Calculated properties

When CdGaAlTe4 in I-4 is calculated with HSE06+D3, the calculated minimum direct energy gap is 1.66 eV and the density is 5.62 g cm⁻³.

When TlAlSi3P4 in Cm, no. 8 is calculated with HSE06, the calculated minimum direct energy gap is 1.35 eV.